First-principles data

According to DFT-r2SCAN, Ni substituting for Ru (next to 3 Ir and 9 Ru) in Ru3Ir (P-6m2) (1 in 27) has a cell parameter a of 2.707 Å, a c of 8.572 Å, an average distance from the dopant site to its 12 nearest neighbors of 2.679 Å and a volume change per atom of -0.454 %.

At the DFT-r2SCAN level, a (010)-oriented Co4PdNi surface (Amm2) (7.6 Å thick) shows a theoretical band gap Eg of 0.00 eV.

According to DFT-HSE06, O-site N (site 5 of 5) in Cs2Bi2O5 (P1) (5% N substitution) has a maximum atom-resolved spin moment of 0.300 Bohr magnetons.

According to DFT-r2SCAN, a (10-11)-oriented RaAs2O6 surface (P-31m) (3.5 Å thick) has an ionisation energy of 6.93 eV.

At the HSE12s level, BaYAgSe3 (Cmcm) shows a theoretical band gap Eg of 2.14 eV.

At the DFT-r2SCAN level, the (110) surface of Heusler TiCo2Al (Fm-3m) (8.1 Å film) shows an electron work function of 4.48 eV.

According to HSE06+D3, InSbS (Pm) has a theoretical band gap Eg of 1.48 eV.

At the DFT-r2SCAN level, BaZn3Ga4 (P4/mmm) shows a cell parameter a of 4.447 Å and a c of 8.172 Å.